First-principles data

- Ge(111):H with a single H on every topmost Ge atom: r2SCAN ΔSCF on r2SCAN+rVV10 geometries (remark: a 3p hole stands in for the 3d one) core-level Ge 3d5/2 binding energy (interior line, about 4 Å deep, from the vacuum level, calibrated to one measured line) 33.76 eV
- reaction chain-C6* → 2 CCC* on Si-terminated tetragonal WSi2(112), chain-C6: a chain of bare carbon atoms: rev-vdW-DF2 (remark: not checked against measurements; the surface itself rearranges) reaction energy (each species adsorbed separately) 0.65 eV
- the reaction SiH3OC(CH3)(CHC(CH3)(O))* → SiH2OC(CH3)(CHC(CH3)(O))* + H* on Ni(111): harmonic transition-state theory on r2SCAN+rVV10//rev-vdW-DF2 (remark: the same calculation in rev-vdW-DF2 missed its lab check on barriers; a lower, chelated state may have been missed; it probably has a faster way to split; no saddle was found on the path; further bonds break past the saddle) log10 of the forward rate constant in s⁻¹ (200 °C) 13.0, log10 of the forward rate constant in s⁻¹ (300 °C) 13.1, log10 of the forward rate constant in s⁻¹ (400 °C) 13.1
- Lu-doped wurtzite AlN with Lu on 33.3% of cation sites, (0001) film at -2% biaxial strain, one quasi-random Al32Lu16N48 cell, single domain: DFT (LDA) (remark: not checked against measurements) elastic constant C11 295 GPa, elastic constant C12 155 GPa, elastic constant C13 138 GPa, elastic constant C33 261 GPa, elastic constant C44 71 GPa